First-principles data

Task: estimate the r²SCAN result for intermetallic Ta4ZnGa (P4/mcc, No. 124).
Answer: L* 78, a* -2, b* value 2 and CIE 1976 a,b chroma 3